Relaxed structures from a DFT study of a Ge dangling bond (backed by two Ge and one Si) near the interface of SiO2 on relaxed Si0.25Ge0.75(001)

They can include metastable forms and reference structures, such as a clean host or a free molecule. Learned potentials proposed many of the starting structures, and made any amorphous part.

A reaction's end (Ge70H5O73Si66, net moment 1 μB), relaxed in HSE06:
214
Lattice="11.2212 0 0 0 11.2212 0 0.0683 0.5976 30.4881" pbc="T T T"
O 10.516 5.6 0.121
O 11.14 0.309 0.358
O 3.604 11.137 0.437
Ge 6.714 1.25 0.463
Ge 1.659 7.416 0.493
O 5.405 9.315 0.45
Si 4.794 4.838 0.741
Si 6.682 6.386 0.748
Si 0.976 1.479 0.796
Si 10.09 10.367 0.841
Si 9.619 4.495 0.907
Si 5.895 8.39 1.714
Si 2.779 0.386 1.804
Ge 5.674 2.953 1.948
Ge 2.907 5.83 1.89
Ge 8.342 0.217 2.012
Ge 0.106 8.647 1.979
Ge 11.068 3.044 2.099
Ge 8.305 5.751 2.349
Ge 4.171 1.612 3.334
Ge 1.463 4.412 3.34
Ge 4.307 7.287 3.286
Ge 7.058 9.838 3.317
Ge 1.597 10.04 3.313
Ge 9.864 7.277 3.432
Ge 9.719 1.605 3.51
Ge 7.004 4.199 3.612
Ge 0.046 0.147 4.742
Ge 5.593 0.095 4.682
Si 2.926 8.639 4.748
Si 2.828 3.013 4.766
Ge 0.034 5.789 4.783
Ge 5.568 5.766 4.799
Si 8.481 8.624 4.827
Si 8.447 2.945 4.99
Ge 1.438 1.603 6.14
Ge 1.481 7.234 6.121
Ge 7.067 7.182 6.148
Ge 7.002 1.493 6.188
Si 4.177 4.374 6.175
Si 9.864 4.387 6.206
Si 4.239 9.987 6.159
Si 9.864 9.99 6.167
Ge 2.853 0.167 7.546
Ge 5.595 2.97 7.549
Ge 5.639 8.606 7.543
Ge 0.031 2.991 7.575
Ge 2.824 5.782 7.565
Ge 8.464 5.773 7.579
Ge 0.035 8.604 7.556
Ge 8.47 11.351 7.579
Ge 4.211 1.589 9.011
Ge 9.844 1.582 8.995
Ge 7.056 4.34 8.984
Ge 1.443 4.368 9.007
Ge 4.228 7.205 8.976
Ge 9.838 7.206 9.004
Ge 1.461 9.98 8.999
Ge 7.061 9.96 9.001
Si 2.85 3.004 10.4
Si 8.474 2.977 10.382
Ge 11.22 5.748 10.403
Ge 5.616 5.76 10.374
Si 2.863 8.593 10.391
Si 8.441 8.594 10.394
Ge 0.031 11.382 10.413
Ge 5.644 11.385 10.402
Si 9.813 9.967 11.737
Ge 1.47 1.617 11.797
Ge 7.088 1.606 11.788
Si 9.824 4.335 11.775
Si 4.219 4.375 11.765
Ge 1.458 7.164 11.756
Ge 7.035 7.187 11.768
Si 4.244 9.968 11.753
Ge 8.428 5.728 13.141
Ge 11.186 8.55 13.085
Ge 2.915 11.391 13.15
Ge 11.247 3.016 13.213
Ge 5.662 3.062 13.156
Ge 2.833 5.723 13.201
Ge 5.591 8.579 13.187
Ge 8.491 11.371 13.178
Ge 1.399 9.962 14.416
Ge 9.84 7.095 14.547
Ge 4.347 1.613 14.575
Ge 9.847 1.606 14.629
Ge 4.144 7.194 14.637
Ge 7.093 9.926 14.574
Ge 1.454 4.35 14.723
Ge 7.005 4.463 14.68
Si 8.515 8.533 15.925
Si 2.664 8.602 15.919
Ge 0.094 11.355 15.942
Si 2.892 2.879 16.037
Si 8.436 3.022 15.983
Ge 5.766 11.375 15.992
Ge 11.245 5.824 16.127
Ge 5.575 5.923 16.138
Ge 3.776 10.38 17.023
Si 2.051 0.871 17.113
Si 10.319 9.52 17.096
Si 7.223 1.558 17.34
Si 0.834 7.84 17.255
Si 4.276 4.298 17.375
Si 7.075 7.387 17.424
Ge 9.92 4.205 17.478
H 10.941 3.16 17.956
O 8.418 0.911 18.295
O 7.769 6.275 18.374
Si 5.553 2.671 18.536
O 3.315 5.077 18.498
O 6.506 8.539 18.46
H 3.978 10.024 18.494
O 9.898 9.953 18.631
O 1.865 0.826 18.772
O 1.016 7.707 18.904
O 4.368 1.611 18.953
Si 8.896 5.493 19.221
Si 9.018 11.085 19.372
Si 2.939 1.595 19.708
O 0.914 5.225 19.652
Si 2.403 4.632 19.76
O 9.956 6.592 19.786
O 2.299 3.052 19.859
O 6.21 3.172 19.928
Si 0.335 6.702 19.973
Si 6.668 9.156 19.95
O 7.724 10.369 20.037
O 9.982 0.608 20.462
O 8.159 4.811 20.499
O 5.226 9.693 20.484
Si 6.719 4.255 20.989
O 7.154 8.008 21.003
O 5.601 5.42 21.062
O 3.205 0.998 21.168
O 3.006 5.136 21.157
O 3.996 7.516 21.273
O 0.675 7.15 21.482
Si 4.242 5.983 21.71
Si 4.439 9.001 21.728
Si 10.584 11.475 21.933
O 3.147 9.838 22.191
O 10.08 9.968 22.185
O 0.971 11.465 22.172
O 6.878 3.49 22.388
Si 2.579 11.353 22.364
Si 6.944 8.002 22.61
O 5.553 8.803 22.913
O 9.936 1.257 23.013
Si 0.518 6.908 23.066
O 6.902 6.493 23.169
O 4.225 5.838 23.318
O 11.04 5.493 23.395
O 8.158 8.692 23.366
Si 9.677 9.147 23.499
O 10.76 7.999 23.716
O 3.117 0.656 23.797
O 1.94 7.01 23.807
Si 6.598 3.047 23.909
O 5.23 2.213 24.05
Si 9.365 1.962 24.343
O 7.758 2.017 24.352
O 9.897 3.46 24.369
Si 3.216 6.312 24.492
Si 10.15 5.004 24.651
Si 7.179 5.923 24.662
O 6.576 4.419 24.788
O 8.779 5.835 24.83
O 9.67 10.046 24.806
Si 4.108 1.382 24.858
O 2.801 5.017 25.343
O 3.942 7.389 25.446
O 9.866 1.212 25.69
O 3.224 2.448 25.677
O 6.532 6.98 25.718
O 4.772 11.577 25.936
O 10.968 5.165 26.026
Si 10.26 10.901 25.993
O 0.645 10.731 26.109
Si 3.217 3.879 26.399
Si 5.2 7.594 26.443
O 5.245 9.162 26.86
O 4.63 4.207 27.098
Si 4.538 10.588 27.212
O 2.933 10.432 27.373
O 9.608 10.357 27.38
Si 1.449 11.006 27.494
O 2.148 3.829 27.583
Si 10.714 5.06 27.607
O 1.314 1.359 27.781
O 5.006 6.724 27.793
O 9.213 5.557 27.962
H 8.418 0.857 28.127
O 10.91 3.516 28.129
Si 5.221 5.178 28.237
O 0.57 6.038 28.322
O 8.147 1.732 28.417
H 8.953 2.257 28.408
Si 1.163 2.845 28.364
O 6.779 4.77 28.362
O 5.065 11.169 28.645
Si 10.335 9.743 28.698
O 0.67 10.215 28.671
O 10.37 8.143 28.811
Si 8.056 5.425 29.084
Si 0.166 7.068 29.511
O 4.502 5.001 29.672
O 7.54 6.827 29.758
O 1.547 2.823 29.921
O 9.528 10.35 29.948
O 8.662 4.46 30.259
Si 5.133 11.362 30.282
H 2.731 9.025 30.426

A reaction's end (Ge70H5O73Si66, net moment 1 μB), relaxed in HSE06:
214
Lattice="11.2212 0 0 0 11.2212 0 0.0683 0.5976 30.4881" pbc="T T T"
O 10.59 5.564 0.108
O 0.07 0.174 0.39
Ge 6.718 1.123 0.482
Ge 1.693 7.407 0.494
O 5.342 9.278 0.475
O 3.58 11.127 0.45
Si 4.826 4.839 0.717
Si 6.686 6.413 0.729
Si 1.003 1.446 0.812
H 9.931 2.254 0.786
Si 10.14 10.329 0.849
Si 9.587 4.571 0.901
Si 5.878 8.367 1.734
Si 2.8 0.388 1.844
Ge 5.729 2.944 1.888
Ge 2.933 5.806 1.878
Ge 8.395 0.171 2.038
Ge 10.908 2.946 2.016
Ge 0.131 8.609 1.988
Ge 8.302 5.815 2.36
Ge 4.242 1.608 3.322
Ge 1.49 4.376 3.311
Ge 4.312 7.257 3.3
Ge 7.077 9.802 3.318
Ge 1.607 10.024 3.321
Ge 9.898 7.273 3.461
Ge 9.702 1.555 3.571
Ge 7.038 4.19 3.581
Si 2.874 2.999 4.747
Ge 5.626 11.295 4.688
Ge 0.073 0.128 4.766
Ge 0.058 5.748 4.772
Ge 5.589 5.736 4.793
Si 2.934 8.621 4.753
Si 8.501 8.613 4.842
Si 8.448 2.942 5.006
Ge 1.479 1.594 6.134
Ge 1.491 7.21 6.119
Ge 7.085 7.159 6.147
Ge 7.011 1.483 6.202
Si 4.198 4.357 6.178
Si 9.883 4.371 6.211
Si 4.256 9.969 6.157
Si 9.878 9.981 6.184
Ge 2.875 0.152 7.549
Ge 5.655 8.588 7.54
Ge 0.058 2.974 7.569
Ge 5.606 2.957 7.563
Ge 2.84 5.767 7.562
Ge 8.482 5.759 7.583
Ge 0.046 8.584 7.561
Ge 8.486 11.347 7.589
Ge 4.222 1.575 9.021
Ge 9.866 1.574 8.998
Ge 7.072 4.328 8.989
Ge 1.457 4.357 9.007
Ge 4.242 7.193 8.975
Ge 9.848 7.194 9.011
Ge 7.072 9.948 9.001
Ge 1.474 9.967 8.998
Si 2.859 2.993 10.404
Si 8.492 2.968 10.385
Ge 5.628 5.749 10.376
Ge 11.232 5.736 10.405
Si 2.875 8.581 10.391
Si 8.45 8.585 10.397
Ge 0.045 11.369 10.415
Ge 5.656 11.372 10.406
Si 9.823 9.958 11.739
Ge 1.477 1.608 11.802
Ge 7.101 1.596 11.787
Si 9.835 4.327 11.78
Si 4.228 4.366 11.766
Ge 1.467 7.154 11.756
Ge 7.042 7.179 11.771
Si 4.253 9.958 11.755
Ge 8.436 5.722 13.143
Ge 11.194 8.541 13.086
Ge 0.032 3.008 13.218
Ge 5.671 3.052 13.155
Ge 2.84 5.714 13.201
Ge 5.598 8.571 13.19
Ge 2.922 11.382 13.151
Ge 8.5 11.362 13.181
Ge 1.403 9.956 14.416
Ge 4.353 1.606 14.573
Ge 9.85 1.601 14.633
Ge 9.844 7.091 14.552
Ge 4.145 7.189 14.636
Ge 7.098 9.921 14.576
Ge 1.457 4.345 14.725
Ge 7.009 4.458 14.679
Si 8.518 8.529 15.931
Si 2.667 8.597 15.92
Ge 0.097 11.349 15.943
Si 2.895 2.872 16.033
Si 8.436 3.018 15.984
Ge 5.769 11.37 15.992
Ge 11.248 5.819 16.132
Ge 5.575 5.918 16.134
Ge 3.779 10.376 17.023
Si 2.054 0.866 17.114
Si 10.319 9.521 17.103
Si 7.218 1.558 17.341
Si 0.835 7.84 17.256
Si 4.271 4.296 17.37
Si 7.069 7.383 17.422
Ge 9.917 4.201 17.481
H 10.935 3.156 17.964
O 8.412 0.915 18.298
O 7.755 6.265 18.369
Si 5.546 2.673 18.536
O 3.301 5.083 18.48
O 6.498 8.534 18.459
H 3.982 10.022 18.493
O 9.899 9.963 18.636
O 1.867 0.82 18.772
O 1.017 7.711 18.906
O 4.367 1.612 18.964
Si 8.888 5.494 19.218
Si 9.009 11.09 19.377
O 0.901 5.228 19.641
Si 2.932 1.599 19.709
Si 2.391 4.637 19.744
O 2.288 3.057 19.839
O 9.945 6.601 19.767
O 6.208 3.186 19.921
Si 6.656 9.156 19.948
Si 0.323 6.705 19.966
O 7.713 10.369 20.031
O 9.963 0.62 20.473
O 8.152 4.824 20.504
O 5.212 9.694 20.477
Si 6.708 4.27 20.985
O 7.139 8.013 21.005
O 2.995 5.141 21.14
O 5.588 5.432 21.058
O 3.185 1.017 21.177
O 3.979 7.523 21.281
O 0.65 7.148 21.478
Si 4.225 5.987 21.707
Si 4.423 9.01 21.726
Si 10.562 11.485 21.946
O 3.132 9.851 22.184
O 10.063 9.975 22.184
O 0.952 11.476 22.179
O 6.859 3.503 22.384
Si 2.558 11.363 22.368
Si 6.927 8.013 22.612
O 5.538 8.819 22.911
O 9.914 1.261 23.032
Si 0.483 6.903 23.061
O 6.876 6.506 23.174
O 4.195 5.826 23.313
O 10.994 5.492 23.384
O 8.14 8.703 23.37
Si 9.659 9.157 23.501
O 10.735 8.001 23.713
O 3.097 0.658 23.805
O 1.907 6.996 23.796
Si 6.569 3.062 23.902
O 5.197 2.234 24.041
O 7.719 2.025 24.35
Si 9.328 1.966 24.359
O 9.86 3.464 24.388
Si 3.189 6.317 24.483
Si 10.12 5.01 24.655
Si 7.151 5.935 24.667
O 6.549 4.431 24.785
O 8.75 5.844 24.843
O 9.659 10.066 24.798
Si 4.082 1.403 24.857
O 2.787 5.041 25.369
O 3.915 7.425 25.402
O 9.79 1.217 25.717
O 3.195 2.468 25.672
O 6.497 6.992 25.719
O 4.761 11.616 25.948
O 10.958 5.184 26.015
Si 10.215 10.911 26.01
O 0.608 10.788 26.108
Si 3.212 3.893 26.41
Si 5.157 7.617 26.419
O 5.211 9.184 26.841
O 4.644 4.209 27.078
Si 4.507 10.606 27.203
O 9.581 10.305 27.371
O 2.905 10.468 27.366
Si 1.416 11.04 27.493
O 2.184 3.837 27.627
Si 10.727 5.104 27.603
O 1.298 1.388 27.804
O 4.921 6.751 27.764
O 9.238 5.63 27.969
O 10.935 3.581 28.147
Si 5.214 5.215 28.2
O 6.788 4.887 28.274
O 0.596 6.102 28.279
Si 1.158 2.874 28.389
O 5.053 11.169 28.648
H 7.205 1.642 28.71
Si 10.312 9.752 28.702
O 0.649 10.218 28.654
O 10.357 8.156 28.874
Si 8.046 5.515 29.05
O 7.562 2.177 29.423
Si 0.194 7.084 29.505
O 4.533 5.006 29.649
O 7.516 6.921 29.724
O 1.538 2.828 29.951
O 9.526 10.378 29.957
O 8.586 4.597 30.279
Si 5.087 11.313 30.293
H 2.753 9.038 30.452
